Simulation summary

germanium (Ge) (Fd-3m), ordered substitutional alloy with O occupying 1/16 of the Ge sites, (111)[11-2] shear deformation of neutral Imm2-Ge15O, remaining stresses relaxed to zero; DFT (r2SCAN) (remark: the cell distorts with no load, and only one orientation of that was followed); energy increase ΔE relative to the unsheared crystal at 1.4% shear strain 0.4 meV/atom; energy increase ΔE relative to the unsheared crystal at 3.5% shear strain 2.9 meV/atom; energy increase ΔE relative to the unsheared crystal at 7% shear strain 11.1 meV/atom; energy increase ΔE relative to the unsheared crystal at 10.5% shear strain 24.1 meV/atom; energy increase ΔE relative to the unsheared crystal at 14% shear strain 41.0 meV/atom; energy increase ΔE relative to the unsheared crystal at 17.5% shear strain 60.9 meV/atom
the gas-phase dissociative ionization e⁻ + Fe(iPr-amd)2 → Fe(iPr-amd)⁺ + iPr-amd + 2 e⁻, iPr-amd: N,N'-diisopropylacetamidinato; B2GP-PLYP-D3(BJ)//ωB97X-D3(BJ) (remark: not checked against measurements); 0 K thermochemical limit for the reaction 10.15 eV
orthorhombic Hf0.5Zr0.5O2 capacitor with TiN(111) electrodes and an excess of 5.6 oxygen atoms per nm², added Cl atom (bonded to 3 Ti at 2.45 to 2.50 Å and 2 Hf at 2.57 to 2.62 Å; 1.5 Å into the orthorhombic Hf0.5Zr0.5O2 from the electrode's outer plane that the polarization points towards) at interstitial Cl (1.5 Å into the orthorhombic Hf0.5Zr0.5O2 from the electrode's outer plane that the polarization points towards) in a stack; LAK ΔSCF on r²SCAN geometries (remark: atoms' shifts narrowly missed their lab check; one small model of the interface; the oxide has a head-to-head domain wall; includes a wider rearrangement of the stack; atoms move off their sites; the oxide's binding energies are probably too high); Cl 2p3/2 BE (vs. E_F, calibrated to one measured line) 201.74 eV
amorphous oxide with a metal composition of In:Ga:Zn = 2:1:2, In atom (bonded to 5 O; to 6 O without the defect; 2.17 Å from the defect) at an O vacancy (charge +2; the missing O was bonded to 2 In and 1 Zn; nearest metals In at 2.2 Å, In at 2.3 Å, Zn at 2.5 Å, Zn at 2.9 Å and Ga at 3.5 Å); DFT (r2SCAN) (remark: not checked against measurements; a learned potential made the glass; without the cell's charged background, about 0.2 eV higher per unit of positive charge; with the core hole its sign may differ); initial-state In 1s core-level binding energy shift relative to the In average in the defect-free film 0.42 eV; change in the atom's initial-state In 1s binding energy on introducing the defect 0.99 eV
amorphous Ga-Zn mixed oxide with a molar Ga-to-Zn ratio of 1:5, O atom (neighbours Ga at 1.81 Å (which has 4 O), Zn at 1.93 Å (4 O), Zn at 1.96 Å (4 O)), defect-free quenched configuration #4, spectral broadening 1 eV, measured ZnO peak used as the energy calibration standard; r²SCAN with a full core hole (remark: such values missed their lab check; a learned potential made the glass); rising-edge energy at 0.25 Mb in the O K-edge absorption spectrum 532.20 eV; centre of gravity of the oxygen K-edge X-ray absorption spectrum over 528–548 eV 538.73 eV; position of the 1st of 3 absorption peaks at the O K edge 534.3 eV; hν at the 2nd of 3 O K-edge absorption maxima 537.4 eV; hν at O K-edge XAS peak 3 of 3 544.8 eV
breaking in water of the molybdenum–oxygen bond of MoO2(OH)-OMoO2OH, a cluster mimicking MoO3, by NH2OH binding through its own oxygen, microsolvated by 3 extra waters, 1 mol/L etchant, metal binds the entering ligand first; ωB97M-V/SMD//B3LYP-D4 (remark: this method missed its lab check; the metal has fewer neighbors than in many solids, so may react far more easily than its film; the metal may hold too few waters; ωB97M-V's barriers on metals are below measured ones; forms with a further bridge, which can be much lower, were left out); gas-phase electronic term ΔE‡_gas of the Gibbs energy of activation at 25 °C -38.9 kJ/mol; continuum solvation contribution to ΔG‡ at 25 °C 83.2 kJ/mol; ΔZPE term of the free-energy barrier ΔG‡ at 25 °C -8.1 kJ/mol; ΔH‡_thermal (25 °C, excl. ZPE) -0.4 kJ/mol; entropy correction (-TΔS) to the Gibbs activation energy at 25 °C -0.5 kJ/mol
amorphous organosilicate dielectric (SiCOH) with a CH2 bridge fraction of 0.25 (model composition Si32C16O48H32), reaction Si-C + HBr → Si-Br + H-C of one molecule with one Si-C bond, for one 1.87 Å Si–C bond selected for low product energy, attacked Si coordinated by 2 O and 2 C, leaving C by 2 H and 2 Si, at 103°, 114° and 116° to the breaking bond; r²SCAN on r²SCAN+rVV10 geometries (remark: not checked against measurements; the glass is a bond-switching model); energy of the pre-reaction complex relative to the gas-phase molecule and the bare glass -0.12 eV
β-Ga2O3 (C2/m), F on O's site next to Zn on Ga's site, in its lowest form at each charge; hybrid DFT (HSE06) (remark: the supercell may bias an open shell's anisotropy; not checked against measurements); (+1/0) charge transition level above the VBM at -1.5% hydrostatic volume change 0.526 eV; (+1/0) charge transition level above the VBM at +1.5% hydrostatic volume change 0.588 eV; (+1/0) charge transition level above the VBM at -2% biaxial strain in the (001) plane 0.434 eV; (+1/0) charge transition level above the VBM at +2% biaxial strain in the (001) plane 0.627 eV; ε(+1/0) − E_VBM under [100] uniaxial stress at -1% strain 0.514 eV; ε(+1/0) − E_VBM under [100] uniaxial stress at +1% strain 0.600 eV
reaction MoCp2* → Mo(cyclo[CCHCHCHCH])(Cp)* + H* on Si-terminated Mo3Si(110); harmonic transition-state theory on rev-vdW-DF2 (remark: this method missed its lab check on barriers; an adsorbate's ring lies on the surface, and has nearly left its metal); log10 of the forward rate constant in s⁻¹ at 200 °C 10.1; log10 of the forward rate constant in s⁻¹ at 300 °C 10.7; log10 of the forward rate constant in s⁻¹ at 400 °C 11.2
interstitial C atom close to the interface between Al2O3 and 4H-SiC(0001), 0.7 Å into the amorphous Al2O3 from interface 1, the Si face, (0001), of 4H-SiC against Al2O3, bonded to 1 C + 3 Si at charge +2, bonded to 4 Si at charge -2; hybrid DFT (HSE06) (remark: one site in one model; includes a wider rearrangement of the stack; the defect moves or rebonds away from this site; its depth differs with its charge; this method missed its lab check); effective U for charge state +1 -1.77 eV
zircon-type ZrSiO4, fluorine–hydrogen complex (F_O–H_i), charge -1, spin 1/2, about C1 symmetry, nucleus: O with 1 Si at 1.61 Å and 2 Zr at 2.19 Å, 2.19 Å from the atom with the most spin, the lower in isotropic coupling's size of 2 such; PBEsol on HSE06 geometries (remark: the sign means little, as η is near 1); C_Q(¹⁷O) -2.53 MHz
amorphous In-Zn mixed oxide with a molar In-to-Zn ratio of 2:1, In atom (neighbours O at 2.12, 2.16, 2.16 and 2.20 Å; H at 1.82 Å; nearest metal In at 3.24 Å; 1.82 Å from the defect) at an O vacancy holding two H (charge 0; as two H on metals; the missing O was bonded to 4 In; nearest metals In at 1.7 Å, In at 2.4 Å, In at 2.4 Å, In at 2.8 Å and Zn at 3.7 Å); r²SCAN ΔSCF (remark: not checked against measurements; a learned potential made the glass; includes a lasting rearrangement of the glass); E_B(In 3d) − ⟨E_B(In 3d, defect-free film)⟩ 0.06 eV